[r2SCAN+rVV10] rhombohedral RbLaS2(10-14) covered by fcc Ag(111), lattice match 2 (remark: this method failed a lab check: work of separation): work of separation W_sep = 0.684 J/m2